crystal  symmetry  system  measured  theory  remark  result
CaIrO3  Cmcm  F substituting for O (5-fold site), 1 in 18  -  SevenNet-l3i5 (machine-learned potential)  -  energy of substitution -0.88 eV
SnReS$_2$Te$_2$  Imm2  substitutional As on the Te site (3-fold site), 25% As doping  -  GGA-PBEsol  -  a-axis length 6.822 angstrom; unit cell dimension b 8.622 angstrom; lattice parameter c 11.21 angstrom; doped-site bond distance d$_{avg}$, averaged over the 3 nearest neighbours 2.595 angstrom; relative change in volume per atom 0.787 %
CaNaHSiO$_4$  P2$_1$  -  -  r2SCAN meta-GGA  doubtful: it includes the strain energy of another functional's geometry  formation enthalpy -2.66 eV per atom
NbTaHfC$_3$ (0 1 0)  Imm2  4.5-Å-thick slab  -  r2SCAN meta-GGA  -  specific surface energy 1.88 J/m^2
MoTiN$_2$  Pmm2  neutral Ti monovacancy, supercell of 32 atoms  -  r2SCAN meta-GGA  -  D(E) averaged from about 0.4 eV below to about 0.4 eV above E$_F$ 0.244 states/eV per atom
Sb$_3$Se$_8$  R$\bar{3}$  -  -  revPBE  doubtful: it includes the strain energy of another functional's geometry  formation enthalpy 0.04 eV per atom
PbCdTe2  R-3m  neutral Cd-on-Pb antisite, 28-atom cell  -  GGA-PBE  doubtful  D(E) averaged from about 0.4 eV below to about 0.4 eV above E$_F$ 0.144 states/eV per atom
Ni3C  R-3c  (10-10) surface, 3.9 Å film  -  DFT-LDA  -  E$_{vac}$ − E$_F$ 4.74 eV
HfSnO4  Pnc2  (010) surface, 9.8 Å film  -  r2SCAN meta-GGA  -  mean NN distance 2.001 angstrom; z$_{max}$ − z$_{min}$ of the slab's atomic positions 9.426 angstrom; minimum nearest-neighbour distance 1.921 angstrom
HgZn2Se3  Imm2  -  -  PBE+D3(BJ)  doubtful: it includes the strain energy of another functional's geometry  formation enthalpy -0.48 eV per atom
β-Ga2O3  C2/m  (001) surface, 22.3 Å film  Ga2O3 (C2/m): electron affinity 4 eV (approximate)  DFT-LDA  -  electron affinity χ 5.80 eV
CuIrBeLi  F$\bar{4}$3m  -  -  GGA-PBEsol  -  ν$_{VRH}$ 0.305; longitudinal wave velocity of the polycrystalline aggregate 4.866 km/s; aggregate shear-wave velocity V$_S$ 2.579 km/s; Debye temperature derived from elastic moduli 389.9 K
Mg$_4$RbKAs$_2$S$_2$  C222  -  -  optB88-vdW  doubtful  harmonic mean of the directional hole effective masses 2.106 m₀
Hg4Zn4S7Se  P3m1  -  -  GGA-PBE  -  a-axis length 4.049 angstrom; lattice parameter c 26.86 angstrom
rock salt LiCl (0 0 1)  -  10.1-Å-thick slab  -  HSEsol  -  ionization potential (IP) 8.07 eV
MgNaBO$_3$  C2/c  neutral Na monovacancy, supercell of 36 atoms  -  SCAN  doubtful: the moment doesn't fit the electron count, so bands are partly filled on this k-mesh  net spin magnetisation per cell 0.778 Bohr magnetons; maximum site-projected spin moment 0.072 Bohr magnetons
B11 TiAg  P4/nmm  (110) surface, 4.1 Å film  -  GGA-PBEsol  doubtful  D(E) averaged from about 0.2 eV below to about 0.2 eV above E$_F$ 1.283 states/eV per atom
AuCoSi$_2$  Pmn2$_1$  neutral Si on the Au site, 32-atom supercell, elemental reference states  -  GGA-PBE  doubtful: it includes the strain energy of another functional's geometry  energy of formation 0.56 eV
Ni$_2$HfSi$_2$  I4/mmm  substitutional Ga on the Si site, 10% Ga doping, -1.6% biaxial strain in the (001) plane  -  GGA-PBE  -  a-axis length 3.692 angstrom; lattice parameter c 9.920 angstrom; doped-site bond distance d$_{avg}$, averaged over the 5 nearest neighbours 2.346 angstrom; relative change in volume per atom 0.688 %
Sc$_2$O$_3$ (0001)  R$\bar{3}$c  4.7-Å-thick slab  bulk Sc2O3 (bixbyite, Ia-3): band gap 6.3 eV  vdW-DF2  -  theoretical band gap 2.33 eV
AgSbTe2  R-3m  neutral Te vacancy, 28-atom cell  -  GGA-PBE  -  D(E) averaged from about 0.4 eV below to about 0.4 eV above E$_F$ 0.280 states/eV per atom
K$_2$GeF$_6$ (10$\bar{1}$0)  P$\bar{3}$m1  14.6-Å-thick slab  -  RPBE  -  ionization potential (IP) 6.95 eV
GeCS$_4$  I$\bar{4}$  substitutional Sb on the Ge site, 1-in-5 replacement  -  WC  doubtful: it includes the strain energy of another functional's geometry  energy of substitution 1.46 eV
FeB  I41/amd  (110) surface, 5.1 Å film  FeB (Pnma): work function 3.6 eV  r2SCAN meta-GGA  doubtful  E$_{vac}$ − E$_F$ 5.14 eV
Ga4TeSeS2  -  ultrathin sheet  -  MACE-MPA-0 (machine-learned potential)  -  average two-dimensional elastic modulus E$_{2D}$ 52.94 N/m
CdMg$_3$S$_4$  R3m  substitutional Cu on the Cd site, (111)-oriented, in-plane biaxial strain of -1.5%, 1 of 4 sites doped  -  GGA-PBEsol  -  maximum site-projected spin moment 0.373 Bohr magnetons
Ga2CO  R3m  (11-20) surface, 6.6 Å film  -  GGA-PBEsol  -  ionization potential (IP) 5.21 eV
PbSeO$_3$  P2$_1$/m  2D sheet, 1L nanosheet  -  rev-vdW-DF2  -  cleavage energy 0.67 J/m^2
1T-PtTe$_2$  -  substitutional Se on the Te site, 1-in-18 replacement  -  PBE+D3(BJ)  -  D(E) averaged from about 0.4 eV below to about 0.4 eV above E$_F$ 0.381 states/eV per atom
CuBa$_2$HgO$_4$  P4/mmm  neutral O monovacancy (5-fold site), 32-atom supercell, elemental reference states  -  MACE-MPA-0 (machine-learned potential)  -  energy of formation 2.54 eV
Ga$_6$P$_5$N  Cm  substitutional Cd on the Ga site (site 2 of 4), 1-in-18 replacement  -  r2SCAN+rVV10  -  energy of substitution 1.07 eV
WMoMgCdO$_8$  P2  -  -  DFT-LDA  -  atomic volume 11.3 A^3/atom